CsCu5O3 (space group P-3m1) was studied in r2SCAN+U+rVV10, where its average volume per atom equals 16.5 Å3/atom. Within r2SCAN, TaWPt$_2$ (space group #123) is found to have an average volume per atom of 15.7 Å3/atom. Within r2SCAN, CsPd$_4$Se$_2$Cl$_4$ (space group #119) is found to have an average volume per atom of 31.3 Å3/atom. Within r2SCAN, Sc3Ni7B2 (space group P63/mmc) is found to have an average volume per atom of 11.9 Å3/atom. Within r2SCAN, Sr$_3$Ca$_3$RhPd$_2$ (space group #189) is found to have an average volume per atom of 28.8 Å3/atom. Ni3SnGe (space group Pnma) was studied in r2SCAN, where its average volume per atom equals 13.8 Å3/atom. BiMg$_2$AlMo$_6$O$_{24}$ (space group #146) was studied in r2SCAN, where its average volume per atom equals 17.2 Å3/atom. SrZn$_3$Al$_2$ (space group #65) was studied in r2SCAN, where its average volume per atom equals 18.9 Å3/atom.